First-principles data

Formula & Case & Theory & Remark & Energy of incorporation, negative when favorable [eV] \\
\hline
adsorbate-free Si(001)-(2×1) strained biaxially by −3.0% in the surface plane & reaction C (adatom) + Si (top layer) → C (top layer) + Si (adatom) (incorporation of an adatom), periodic surface cell, 2.22 nm² & r²SCAN+rVV10 & not checked against measurements & -0.74 \\
bare Si(001)-2×1 surface & reaction Sb (adatom) + Si (top layer) → Sb (top layer) + Si (adatom) (incorporation of an adatom), periodic surface cell, 2.36 nm² & r²SCAN+rVV10 & not checked against measurements & -0.30 \\
clean InN(10-10) surface & reaction Ga (adatom) + In (top layer) → Ga (top layer) + In (adatom) (incorporation of an adatom), periodic surface cell, 1.61 nm² & RPBE//r²SCAN+rVV10 & not checked against measurements & -1.27 \\
bare Si(001)-2×1 surface & reaction P (adatom) + Si (top layer) → P (top layer) + Si (adatom) (incorporation of an adatom), periodic surface cell, 2.36 nm² & rev-vdW-DF2//r²SCAN+rVV10 & not checked against measurements & -0.36 \\